Simulation summary

- Sc8RhSn2 in #71: DFT (r2SCAN) bulk modulus B_0 73 GPa
- Mn3O(SeO3)3 in #12: r²SCAN+U bulk modulus B_0 45 GPa
- NiNb2Te2O10 in #2: r²SCAN+U bulk modulus B_0 69 GPa
- SrPtSn2Si in I4mm: DFT (r2SCAN) bulk modulus B_0 79 GPa